Calculated properties

Li2SrCrO4 (No. 121) | r²SCAN | shear modulus (Hill average) 43.19 GPa | Young's modulus (Hill average) 111.8 GPa | elastic constant C11 182.5 GPa | elastic constant C12 59.40 GPa | elastic constant C13 57.16 GPa | elastic constant C33 118.9 GPa
Al6NAs5 (No. 146) | GFN1-xTB (tight binding) | shear modulus (Hill average) 27.93 GPa | Young's modulus (Hill average) 71.34 GPa | elastic constant C11 103.2 GPa | elastic constant C12 46.34 GPa | elastic constant C13 20.91 GPa | elastic constant C33 100.2 GPa